{"compound": "trigonal Be3Cd3Se2Te4", "space_group": "P3m1", "method": "PET-MAD-S 1.6 (machine-learned potential)", "B_0 [GPa]": 46}
{"compound": "tetragonal Mg2Zn3Se5", "space_group": "I-4m2", "method": "WC", "B_0 [GPa]": 63}